DFT results

Q: What does r2SCAN give for RbSr6InNb16O32 (Pm)?
A: The theoretical density is 5.81 g/cc, the decomposition energy (negative if stable) is 31 meV/atom, the cohesive energy E$_c$ is 6.48 eV atom⁻¹ and the N(E$_F$) is 0.08 per eV per atom.

Task: estimate the r2SCAN result for LiLa$_2$S$_3$ (P-3m1).
Answer: theoretical density 4.40 g/cc, cohesive energy E$_c$ 5.23 eV atom⁻¹ and N(E$_F$) 0.282 per eV per atom

Q: What does r²SCAN+rVV10 give for AgZnBeAlTe$_4$ (I-4)?
A: The theoretical density is 5.41 g/cc, the decomposition energy (negative if stable) is 20 meV/atom and the cohesive energy E$_c$ is 3.24 eV atom⁻¹.

Q: What does r2SCAN give for RbKNaTlF$_6$ (P-1)?
A: The theoretical density is 4.31 g/cc and the cohesive energy E$_c$ is 3.62 eV atom⁻¹.

Task: estimate the r2SCAN result for Li2MgAl20 (I4/mmm).
Answer: theoretical density 2.55 g/cc, cohesive energy E$_c$ 3.35 eV atom⁻¹ and N(E$_F$) 0.339 per eV per atom

Q: What does r2SCAN give for monoclinic Ta$_6$S?
A: The theoretical density is 15.15 g/cc, the decomposition energy (negative if stable) is -1 meV/atom, the cohesive energy E$_c$ is 7.56 eV atom⁻¹ and the N(E$_F$) is 0.55 per eV per atom.
In the lab, Ta6S (C2/c) shows a density of 15.18 g/cm³ (X-ray density).

Q: What does r2SCAN give for InGaN$_2$ (C2)?
A: The theoretical density is 6.61 g/cc, the decomposition energy (negative if stable) is 50 meV/atom and the cohesive energy E$_c$ is 4.03 eV atom⁻¹.

Q: What does r2SCAN give for MgZnO$_2$ (P4/nmm)?
A: The theoretical density is 5.31 g/cc, the decomposition energy (negative if stable) is 51 meV/atom and the cohesive energy E$_c$ is 4.47 eV atom⁻¹.

Task: estimate the r²SCAN+rVV10 result for CaSc2HfTe6 (P-31m).
Answer: theoretical density 5.74 g/cc, decomposition energy (negative if stable) 36 meV/atom and cohesive energy E$_c$ 4.60 eV atom⁻¹

Q: What does r²SCAN+rVV10 give for NaInSe$_2$ (R-3m)?
A: The theoretical density is 5.19 g/cc, the decomposition energy (negative if stable) is -63 meV/atom and the cohesive energy E$_c$ is 3.31 eV atom⁻¹.

Q: What does r²SCAN+D4 give for LiB22N22 (C2/m)?
A: The theoretical density is 2.34 g/cc, the decomposition energy (negative if stable) is 36 meV/atom and the N(E$_F$) is 0.00 per eV per atom.

Task: estimate the r2SCAN result for Sr$_8$Ca$_8$Y$_7$Ru$_8$O$_{45}$(BO$_3$) (P1).
Answer: theoretical density 5.10 g/cc, decomposition energy (negative if stable) 39 meV/atom and cohesive energy E$_c$ 5.83 eV atom⁻¹